DFT results

LiAlSi2O6 in C2/c by HSE06 => theoretical band gap E$_{g}$ 7.5 eV
RuSe2 in Pa-3, on the r2SCAN structure by B3LYP => theoretical band gap E$_{g}$ 1.7 eV [observed: band gap = 0.9 eV]